DFT-PBEsol gives Ta$_2$Co$_{12}$AlGa [#139] a density of states within about 0.4 eV of the Fermi level of 1.227 states/eV per atom, a spin polarisation near the Fermi level of -57.29 % and a largest spin moment on one atom of 1.500 μB.